{"compound": "Sc4AgZn", "space_group": "P4/mmm", "system": "(110) surface, 9.2 Å film", "method": "HSEsol", "remark": "doubtful: it includes the strain energy of another functional's geometry", "surface energy per unit area [J m⁻²]": 1.19}
{"compound": "(1 0 0)-oriented monoclinic CaZn3Ge2 surface", "space_group": "C2/m", "system": "21.5 Å slab", "method": "LDA", "remark": "doubtful: it includes the strain energy of another functional's geometry", "surface energy per unit area [J m⁻²]": 0.98}
{"compound": "(1 1 0)-oriented tetragonal NbW2Ge2Si4 surface", "space_group": "I4mm", "system": "9.2 Å slab", "method": "r²SCAN", "surface energy per unit area [J m⁻²]": 2.12}
{"compound": "(1 0 0)-oriented orthorhombic Ti2Pd3 surface", "space_group": "Cmcm", "system": "7.0 Å slab", "method": "PBEsol", "surface energy per unit area [J m⁻²]": 2.11}